Compound  Space group  Theory  Result
CsWH<sub>2</sub>F<sub>8</sub>  P-1, triclinic  HSE06  calculated E<sub>g</sub> (direct) 2.18 eV
Ba3RhCu  P21/m  r2SCAN  cell volume per atom 37.0 Å³ per atom